crystal	system	functional	remark	quadrupole coupling C_Q of ⁷¹Ga [MHz]	field-gradient asymmetry η
amorphous phase of InGaZnO₄ (3 K/ps quench)	Ga atom (bonded to 4 O; 3.78 Å from the defect) at an O vacancy holding one H (charge +1; as H on metal; the missing O was bonded to 3 In and 1 Zn; nearest metals Zn at 2.0 Å, In at 2.0 Å, In at 2.7 Å, In at 3.1 Å and Ga at 3.3 Å)	r²SCAN	such values missed their lab check; a learned potential made the glass	-12.8	0.74